Y2MgZn4 (space group C2/m), (100) surface, ending in half a plane of Mg over Zn
functional: DFT (r2SCAN)
work function φ: 3.73 eV

La3Ni2B2N3 (space group I4/mmm), (101) surface, ending in Ni over B
functional: DFT (r2SCAN)
work function φ: 2.89 eV

Ti2P(11-20) slab (space group P-62m), terminated by 2 Ti over Ti
functional: DFT (r2SCAN)
work function φ: 4.15 eV

La5Si3O(101) slab (space group I4/mcm), terminated by La over SiO
functional: DFT (r2SCAN)
work function φ: 2.37 eV

Nb3Sb (space group Pm-3n), (110) surface, ending in Sb over Nb
functional: DFT (r2SCAN)
work function φ: 4.41 eV

La2Y2Sn2O(001) slab (space group I4/mmm), terminated by La over Sn
functional: DFT (r2SCAN)
work function φ: 2.27 eV

Ag2Te2S(001) slab (space group C2/m), terminated by S over Ag
functional: r2SCAN+rVV10
work function φ: 5.07 eV

TiTa3B4(001) slab (space group Pmm2), terminated by Ti over B
functional: DFT (r2SCAN)
work function φ: 3.55 eV